According to G₀W₀@r2SCAN (with r2SCAN's spin-orbit coupling added), chalcopyrite InGaAs2 has a calculated spin-orbit-corrected G0W0 minimum direct gap of 0.64 eV and a calculated E_g,dir − E_g (G0W0+SOC) of 0.00 eV.